DFT results

With r2SCAN+rVV10, we obtain for a-Si0.38N0.3H0.32 (density 1.903 g/cm³) (remark: a learned potential made the glass) an E-modulus of 65.2 GPa, an energy of formation from the elements of -0.531 eV per atom and a pressure of -0.80 GPa.